Computed values

formula	space group	system	method	remark	result
hcp Cd	-	-0.75% strain applied along the [11-20] axis	DFT (r2SCAN)	-	density of electronic states g(E) within roughly 0.2 eV on either side of the Fermi level 0.257 states/eV per atom; directionally averaged bare plasma frequency 7.839 eV
Sr3Ga2SnPb	Imm2	same cell size and shape as Sr3Ga2SnGe	hybrid DFT (HSE06)	-	density of electronic states g(E) within roughly 0.2 eV on either side of the Fermi level 0.238 states/eV per atom
LaSc4	I4/mmm	-1.2% strain applied along the [001] axis	AM05	-	density of electronic states g(E) within roughly 0.2 eV on either side of the Fermi level 1.871 states/eV per atom
La2SrIn	P4/mmm	-	DFT-PBEsol	doubtful	density of electronic states g(E) within roughly 0.2 eV on either side of the Fermi level 1.542 states/eV per atom
LaRu2GeP	I4mm	under biaxial strain of +2% in the (001) plane, other dimensions fixed	DFT (r2SCAN)	-	density of electronic states g(E) within roughly 0.2 eV on either side of the Fermi level 0.411 states/eV per atom; strain energy per atom 16.48 meV/atom; mean in-plane stress (negative in compression) 7.068 GPa
Ti2NbSn	Fm-3m	-	rMS-RPBEl	-	density of electronic states g(E) within roughly 0.2 eV on either side of the Fermi level 0.750 states/eV per atom; mean magnitude of the group velocity on the Fermi surface 3.325 10⁵ m/s
ZnSnBi2	R3m	-	DFT (LDA)	-	density of electronic states g(E) within roughly 0.2 eV on either side of the Fermi level 0.150 states/eV per atom; mean magnitude of the group velocity on the Fermi surface 6.121 10⁵ m/s; Hill shear modulus 16.59 GPa; VRH Young's modulus 44.04 GPa; elastic stiffness c11 72.67 GPa; elastic stiffness c12 37.20 GPa
ScPdCuGe2	I-4m2	-2.4% equibiaxial strain in (001)	optB86b-vdW	-	density of electronic states g(E) within roughly 0.2 eV on either side of the Fermi level 0.390 states/eV per atom; strain energy per atom 8.823 meV/atom; mean in-plane stress (negative in compression) -3.643 GPa
HfNbGe2	Imm2	same cell size and shape as HfMoGe2	DFT (LDA)	-	density of electronic states g(E) within roughly 0.2 eV on either side of the Fermi level 0.929 states/eV per atom; mean magnitude of the group velocity on the Fermi surface 2.210 10⁵ m/s
V2Cu3Zn	P4/mmm	-	optB88-vdW	-	density of electronic states g(E) within roughly 0.2 eV on either side of the Fermi level 0.888 states/eV per atom
NbMoN	P4/nmm	+2% biaxial strain in the (001) plane	DFT-PBEsol	-	density of electronic states g(E) within roughly 0.2 eV on either side of the Fermi level 0.339 states/eV per atom; strain energy per atom 19.39 meV/atom; mean in-plane stress (negative in compression) 12.02 GPa
LaMgNi2Ga2	P-3m1	6 GPa	AM05	-	density of electronic states g(E) within roughly 0.2 eV on either side of the Fermi level 0.590 states/eV per atom